Compound	Symmetry	Method	Remark	Energy of mixing from Cs6OCl4 and Cs6OBr4 in the R-3c structure [meV/atom]
rhombohedral Cs12O2Br5Cl3	R32, no. 155	revPBE+D3(BJ)	doubtful: it includes the strain energy of another functional's geometry	4.650